Compound, Case, Theory, Remark, Ns↑ − Ns↓ in the atom's PAW sphere [electrons], p-electron spin moment of the atom within its PAW sphere [electrons], d-orbital spin population in the atom's PAW sphere [electrons]
low-density a-InGaZnO4 model with ρ = 5.53 g·cm⁻³, "Ga atom (neighbours O at 1.87, 1.92, 1.96 and 2.01 Å; nearest metal Zn at 2.76 Å; 2.02 Å from the defect) with the most spin in its sphere at an O vacancy with one H 2.6 Å away (charge 0; as H on metal; the missing O was bonded to 1 Ga and 3 Zn; the metals nearest to the vacant site are Ga at 2.0 Å, Zn at 2.3 Å, Zn at 2.6 Å, Zn at 2.8 Å and Zn at 3.3 Å)", r2SCAN, a learned potential made the glass; the structure isn't a minimum in HSE06; it may ionize in a larger cell; this form is never the stable one in HSE06, 0.071, 0.056, 0.008